Formula  Symmetry  System  Functional  Remark  Result
MoWTe4  Pmma  freestanding sheet, 2-layer  DFT (LDA)  doubtful  orientationally averaged effective hole mass (harmonic average) 0.568 m_0
Ag3VO4  C2/c  -  DFT-PBEsol  -  orientationally averaged effective hole mass (harmonic average) 1.111 m_0
TiHfSi8C10  Cm  -  GFN1-xTB (tight binding)  doubtful  orientationally averaged effective hole mass (harmonic average) 1.724 m_0
Pb6S5Se  P-3m1  -  DFT-PBEsol  doubtful: the gap is so narrow that the bands may be inverted  orientationally averaged effective hole mass (harmonic average) 0.095 m_0
SnPbI6  R3  -  rev-vdW-DF2  -  orientationally averaged effective hole mass (harmonic average) 0.924 m_0
calcite CaCO3  R-3c  -  PBEsol+D3  -  orientationally averaged effective hole mass (harmonic average) 2.304 m_0
ZrHfGe2O8  I-4m2  -  DFT-PBEsol  -  orientationally averaged effective hole mass (harmonic average) 2.295 m_0
W2S3Se  Pmn21  -  DFT (LDA)  -  orientationally averaged effective hole mass (harmonic average) 0.665 m_0
Al2GaAs3  Cc  -  LAK  -  orientationally averaged effective hole mass (harmonic average) 0.247 m_0
Al2Lu5LaO12  Cm  -  DFT-PBE  doubtful  orientationally averaged effective hole mass (harmonic average) 2.056 m_0
SnTiSr2O6  P4/mmm  -  DFT-PBEsol  doubtful  orientationally averaged effective hole mass (harmonic average) 1.092 m_0
In3AlHg2Te8  C2  -  PBEsol+D3  -  orientationally averaged effective hole mass (harmonic average) 0.143 m_0; enthalpy of mixing ΔH_mix from the I-4 end members HgAl2Te4 and HgIn2Te4 4.836 meV atom⁻¹
MnCdBr4  -  freestanding sheet  DFT-PBEsol  doubtful  orientationally averaged effective hole mass (harmonic average) 0.914 m_0
ZnCd3Te3Se  R3m  -  DFT-PBEsol  -  orientationally averaged effective hole mass (harmonic average) 0.167 m_0; enthalpy of mixing ΔH_mix from the P-43m end members ZnCd3Te4 and ZnCd3Se4 11.27 meV atom⁻¹
Cd2GeSiO6  R3  -  PBE+D3(BJ)  doubtful  orientationally averaged effective hole mass (harmonic average) 2.432 m_0
BiSbSeTe2  R3m  freestanding sheet, 1-layer slab  PBE+D3(BJ)  -  orientationally averaged effective hole mass (harmonic average) 0.521 m_0
Zn3MgF8  Immm  -  DFT-PBEsol  doubtful  orientationally averaged effective hole mass (harmonic average) 1.949 m_0
ZrSnF6  P2/c  freestanding sheet, 1-layer slab  rev-vdW-DF2  -  orientationally averaged effective hole mass (harmonic average) 3.740 m_0
H4MnO2BrCl  Cm  -  DFT-r2SCAN  not the ground state; doubtful  orientationally averaged effective hole mass (harmonic average) 1.673 m_0
SnGeSi6O16  C2/m  -  DFT (LDA)  -  orientationally averaged effective hole mass (harmonic average) 1.297 m_0
Al2TeS  -  freestanding sheet  DFT-r2SCAN  -  orientationally averaged effective hole mass (harmonic average) 0.220 m_0
BiSnSbTe4  P21/m  -  r²SCAN+rVV10  -  orientationally averaged effective hole mass (harmonic average) 0.068 m_0
Hf2ZrSr3O9  Cmmm  -  DFT-r2SCAN  doubtful  orientationally averaged effective hole mass (harmonic average) 1.257 m_0
Sb2Se2Te  R-3m  freestanding sheet, 2-layer  PBE+D3(BJ)  -  orientationally averaged effective hole mass (harmonic average) 0.294 m_0